Calculated properties

OH-terminated amorphous HfO2 (6.7 OH nm⁻²), reaction BuCCH → C6H9* + H* (by C-H scission; BuCCH = 1-hexyne), A = 1.19 nm², P = 10 Pa
functional: transition-state theory on ωB97M-V//r2SCAN+rVV10
remark: r2SCAN+rVV10 missed its lab check on sticking probabilities; one patch of a glass that a learned potential made; the product can fall back, so it assumes a further step that takes 1 s; with estimated vibrations
base-10 logarithm of the per-site net rate in s⁻¹ at 150 °C, assuming no competing reactions: -11.0
base-10 logarithm of the per-site net rate in s⁻¹ at 250 °C, assuming no competing reactions: -11.7
base-10 logarithm of the per-site net rate in s⁻¹ at 350 °C, assuming no competing reactions: -12.3
base-10 logarithm of the per-site net rate in s⁻¹ at 450 °C, assuming no competing reactions: -12.6